At the DFT (PBEsol) level, Nb2CN (P3m1) (remark: without LO-TO splitting) shows a highest zone-center phonon frequency of 658 cm-1.
At the r2SCAN+D3(BJ) level, Ca2AsPS6 (R3) (under biaxial strain of -0.5% in the (0001) plane) (remark: without LO-TO splitting) shows a highest zone-center phonon frequency of 575 cm-1.
According to DFT (PBEsol), Cd3ZnS4 (cadmium zinc sulfide) (P-4m2) (remark: without LO-TO splitting) has a highest zone-center phonon frequency of 303 cm-1.
At the r2SCAN meta-GGA level, Ga2Na6As3P (Cm) (with the lattice vectors of Na6Al2As3P) (remark: without LO-TO splitting) shows a highest zone-center phonon frequency of 294 cm-1.
According to DFT (PBEsol), Al5P2AsSb2 (R3m) (under biaxial strain of -3% in the (0001) plane) (remark: without LO-TO splitting) has a highest zone-center phonon frequency of 438 cm-1.
At the DFT (PBEsol) level, CuNiP (F-43m) (remark: without LO-TO splitting) shows a highest zone-center phonon frequency of 337 cm-1.
According to DFT (PBEsol), IrCdRbBr4Cl2 (C2) (remark: without LO-TO splitting) has a highest zone-center phonon frequency of 320 cm-1.
According to r2SCAN+D3(BJ), HfTiSe6 (hafnium titanium selenide) (Pm) (remark: without LO-TO splitting) has a highest zone-center phonon frequency of 333 cm-1.